DFT results

Pd3Be (space group Cmcm, no. 63), averaged over orientations, single crystal with fully diffuse surfaces by RPBE + a Boltzmann size-effect model (remark: not checked against measurements; its bulk resistivity comes from a calculation that missed its lab check) -> line resistivity at 295 K (5 nm CD, aspect ratio 1) 32.1 μΩ·cm, line resistivity at 295 K (10 nm CD, aspect ratio 1) 19.3 μΩ·cm, line resistivity at 295 K (20 nm CD, aspect ratio 1) 12.8 μΩ·cm, line resistivity at 295 K (50 nm CD, aspect ratio 1) 8.84 μΩ·cm
Nb3B4 (space group Immm, no. 71), averaged over orientations, single crystal with fully diffuse surfaces by r2SCAN + a Boltzmann size-effect model (remark: not checked against measurements; its bulk resistivity comes from a calculation that missed its lab check) -> line resistivity at 295 K (5 nm CD, aspect ratio 1) 30.6 μΩ·cm, line resistivity at 295 K (10 nm CD, aspect ratio 1) 20.1 μΩ·cm, line resistivity at 295 K (20 nm CD, aspect ratio 1) 14.8 μΩ·cm, line resistivity at 295 K (50 nm CD, aspect ratio 1) 11.6 μΩ·cm
Ni3Sn4 (space group C2/m, no. 12), (001) top surface, current along [010], single crystal with fully diffuse surfaces by r2SCAN + a Boltzmann size-effect model (remark: not checked against measurements; its bulk resistivity comes from a calculation that missed its lab check) -> line resistivity at 295 K (5 nm CD, aspect ratio 1) 27.6 μΩ·cm, line resistivity at 295 K (10 nm CD, aspect ratio 1) 18.2 μΩ·cm, line resistivity at 295 K (20 nm CD, aspect ratio 1) 13.5 μΩ·cm
ScPtGa (space group Pnma, no. 62), (111) top surface, current along [1-10], single crystal with fully diffuse surfaces by r2SCAN + a Boltzmann size-effect model (remark: not checked against measurements; its bulk resistivity comes from a calculation that missed its lab check) -> line resistivity at 295 K (5 nm CD, aspect ratio 1) 44.1 μΩ·cm, line resistivity at 295 K (10 nm CD, aspect ratio 1) 33.6 μΩ·cm, line resistivity at 295 K (20 nm CD, aspect ratio 1) 28.4 μΩ·cm
Nb5B6 (space group Cmmm), (001) top surface, current along [100], single crystal with fully diffuse surfaces, with the a axis shorter than b by r2SCAN + a Boltzmann size-effect model (remark: not checked against measurements; its bulk resistivity comes from a calculation that missed its lab check) -> line resistivity at 295 K (5 nm CD, aspect ratio 1) 31.8 μΩ·cm, line resistivity at 295 K (10 nm CD, aspect ratio 1) 21.2 μΩ·cm, line resistivity at 295 K (20 nm CD, aspect ratio 1) 15.8 μΩ·cm
LiRh3 (space group Imm2, no. 44), (100) top surface, current along [001], single crystal with fully diffuse surfaces by r2SCAN + a Boltzmann size-effect model (remark: not checked against measurements; its bulk resistivity comes from a calculation that missed its lab check) -> line resistivity at 295 K (5 nm CD, aspect ratio 1) 24.4 μΩ·cm, line resistivity at 295 K (10 nm CD, aspect ratio 1) 18.0 μΩ·cm, line resistivity at 295 K (20 nm CD, aspect ratio 1) 14.9 μΩ·cm